Task: estimate the MS-PBEl result for AlIn3Ge4O14 in #166 (remark: doubtful: it includes the strain energy of another functional's geometry).
Answer: formation energy -1.64 eV atom⁻¹